clean W(110) single-crystal surface, ordered monolayer of the amine C18H39N (R-NH2 → RNH2*, R = octadecyl), 3.54 molecules per nm², 1 per cell by r²SCAN+rVV10 on rev-vdW-DF2 geometries (remark: this kind of calculation missed its lab check; such changes were mostly too negative) → change in work function on coating -2.74 eV